Calculated properties

InN (F-43m), +6.75% shear strain between [110] and [001] by DFT (r2SCAN) -> avg. NN distance r_NN 2.151 Å, minimum first-shell distance around In 2.151 Å, maximum distance from In to its first-shell neighbors 2.184 Å
Rb2MnI6 (Fm-3m), on the lattice of K2MnI6 by DFT (r2SCAN) -> avg. NN distance r_NN 2.998 Å, mean distance between the rubidium site and the 12 closest atoms 3.975 Å
kotulskite (PdTe) (P63/mmc, #194), [1-100], [0001] shear strain component = +2.25% by DFT (r2SCAN) -> avg. NN distance r_NN 2.786 Å, minimum first-shell distance around Te 2.784 Å, maximum distance from Te to its first-shell neighbors 2.839 Å
Hf3Ta4TiSi4 (Amm2, #38), +2% equibiaxial strain in (001), other strain components zero by DFT (r2SCAN) -> avg. NN distance r_NN 2.647 Å, minimum first-shell distance around Ta 2.676 Å, maximum distance from Ta to its first-shell neighbors 3.407 Å
Fe5RhPt2 (I4/mmm, #139), +2% equibiaxial strain in (001), other strain components zero by DFT-PBEsol -> avg. NN distance r_NN 2.637 Å, minimum first-shell distance around Fe 2.637 Å, maximum distance from Fe to its first-shell neighbors 2.686 Å
β-MnO2 (P42/mnm), +1.5% biaxial strain in the (001) plane, other dimensions held by hybrid DFT (HSE06) -> avg. NN distance r_NN 1.876 Å, minimum first-shell distance around Mn 1.876 Å, maximum distance from Mn to its first-shell neighbors 1.918 Å
MoAu3Te4 (P-43m, #215), in the unit cell of MoCu3Te4 by DFT-PBEsol -> avg. NN distance r_NN 2.636 Å, mean distance between the gold site and the 4 closest atoms 2.613 Å
Mg2CoAl (P63/mmc, #194), in the unit cell of Mg2PtAl by DFT (r2SCAN) -> avg. NN distance r_NN 2.679 Å, mean distance between the cobalt site and the 11 closest atoms 2.789 Å
Cs4CdZnGe2 (C2/m, #12), +3% equibiaxial strain in (001), other strain components zero by DFT (r2SCAN) -> avg. NN distance r_NN 3.201 Å, minimum first-shell distance around Ge 2.428 Å, maximum distance from Ge to its first-shell neighbors 2.604 Å
LaNbO4 (I41/amd, #141), in the unit cell of LuNbO4 by DFT (r2SCAN) -> avg. NN distance r_NN 1.882 Å, mean distance between the lanthanum site and the 8 closest atoms 2.388 Å
Cd4SeTeS2 (Amm2, #38), +1.6% equibiaxial strain in (100), other strain components zero by DFT (r2SCAN) -> avg. NN distance r_NN 2.636 Å, minimum first-shell distance around Se 2.693 Å, maximum distance from Se to its first-shell neighbors 2.704 Å
Y3Ir (Cmcm, #63), in the unit cell of Y3Ni by DFT (r2SCAN) -> avg. NN distance r_NN 2.806 Å, mean distance between the iridium site and the 6 closest atoms 2.817 Å
Mn2CoSi3 (Cmmm, #65), +4.5% [100] uniaxial strain, lateral dimensions fixed by DFT (r2SCAN) -> avg. NN distance r_NN 2.429 Å, minimum first-shell distance around Co 2.419 Å, maximum distance from Co to its first-shell neighbors 2.578 Å
AlB2N2Sb (P3m1, #156), in the unit cell of AlB2N2As by DFT (r2SCAN) -> avg. NN distance r_NN 1.746 Å, mean distance between the antimony site and the 4 closest atoms 2.111 Å
NaCrF6 (Fm-3m, #225), in the unit cell of NaMoF6 by DFT (r2SCAN) -> avg. NN distance r_NN 1.854 Å, mean distance between the chromium site and the 6 closest atoms 1.782 Å
willemite-II Si3N4 (I-43d, #220), +1.5% equibiaxial strain in (001), other strain components zero by DFT-PBEsol -> avg. NN distance r_NN 1.764 Å, minimum first-shell distance around Si 1.763 Å, maximum distance from Si to its first-shell neighbors 1.766 Å
Nb5Cu3 (P4/mmm), on the lattice of Zr5Cu3 by DFT (r2SCAN) -> avg. NN distance r_NN 2.852 Å, average first-shell bond length around the Nb site 3.056 Å
Nb7Ni (Im-3m, #229), in the unit cell of V7Ni by DFT (r2SCAN) -> avg. NN distance r_NN 2.550 Å, mean distance between the niobium site and the 8 closest atoms 2.550 Å
TiBi2ScO6 (R3, #146), in the unit cell of TiBi2FeO6 by DFT-PBEsol -> avg. NN distance r_NN 2.053 Å, mean distance between the scandium site and the 6 closest atoms 2.078 Å
TiV15 (Pm-3m), on the lattice of TiNb15 by DFT (r2SCAN) (remark: doubtful) -> avg. NN distance r_NN 2.832 Å, mean distance between the vanadium site and the 8 closest atoms 2.854 Å
Sc4RuCu2Zn (R-3m, #166), in the unit cell of Sc4RuPd2Zn by DFT (r2SCAN) -> avg. NN distance r_NN 2.779 Å, mean distance between the copper site and the 14 closest atoms 3.027 Å
SnGa2GeP4 (Fmm2), on the lattice of SnIn2GeP4 by DFT (r2SCAN) -> avg. NN distance r_NN 2.454 Å, mean distance between the gallium site and the 4 closest atoms 2.525 Å
Mn13Fe3 (Amm2, #38), +2.4% equibiaxial strain in (100), other strain components zero by DFT-PBEsol (remark: doubtful) -> avg. NN distance r_NN 2.466 Å, minimum first-shell distance around Mn 2.459 Å, maximum distance from Mn to its first-shell neighbors 2.575 Å
Fe8Rh3Pt2Ni3 (Amm2, #38), in the unit cell of Fe8Co3Pt2Ni3 by DFT-PBEsol -> avg. NN distance r_NN 2.477 Å, mean distance between the rhodium site and the 12 closest atoms 2.548 Å
TlCrIO6 (C2, #5), uud state by DFT-PBEsol -> avg. NN distance r_NN 1.975 Å
RbYO2 (R-3m, #166), [11-20], [1-100] shear strain component = +1.12% by DFT-PBEsol -> avg. NN distance r_NN 2.439 Å, minimum first-shell distance around O 2.293 Å, maximum distance from O to its first-shell neighbors 2.306 Å
ScHfCoNi (F-43m, #216), [001], [110] shear strain component = +2.25% by DFT (r2SCAN) -> avg. NN distance r_NN 2.684 Å, minimum first-shell distance around Sc 2.684 Å, maximum distance from Sc to its first-shell neighbors 2.743 Å
Ru2Ag2Co (R3m, #160), 120° spin spiral by DFT-PBEsol -> avg. NN distance r_NN 2.614 Å
CdSiP2 (I-42d, #122), +1.5% equibiaxial strain in (001), other strain components zero by hybrid DFT (HSE06) -> avg. NN distance r_NN 2.356 Å, minimum first-shell distance around Cd 2.601 Å, maximum distance from Cd to its first-shell neighbors 2.601 Å
C3H7NO2Se (P212121, #19), in the unit cell of C3H7NO2S by r2SCAN+D3(BJ) -> avg. NN distance r_NN 1.165 Å, average first-shell bond length around the Se site 1.487 Å
Zr10CrW (P-1, #2), +1.6% equibiaxial strain in (001), other strain components zero by DFT (r2SCAN) -> avg. NN distance r_NN 2.859 Å, minimum first-shell distance around Zr 2.744 Å
AuCu3 (I4/mmm, #139), +4.5% [001] uniaxial strain, lateral dimensions fixed by DFT (r2SCAN) -> avg. NN distance r_NN 2.646 Å, minimum first-shell distance around Cu 2.646 Å, maximum distance from Cu to its first-shell neighbors 2.703 Å